DFT results

According to r2SCAN meta-GGA, Zr3Cu2 (space group I4/mmm) (external pressure of 4 GPa) (remark: without LO-TO splitting) has a highest zone-center phonon of 239 cm⁻¹.
According to PET-OMAD-S (machine-learned potential), TaTi4C5 (space group I4/m) (remark: without LO-TO splitting) has a highest zone-center phonon of 696 cm⁻¹.
According to HSE06 hybrid DFT, TaFe4Pd (space group F-43m) (remark: without LO-TO splitting) has a highest zone-center phonon of 379 cm⁻¹.
According to PET-MAD-S 1.6+D3(BJ) (machine-learned potential), Cs2Rb2OAt2 (space group I4/mmm) (remark: without LO-TO splitting) has a highest zone-center phonon of 225 cm⁻¹.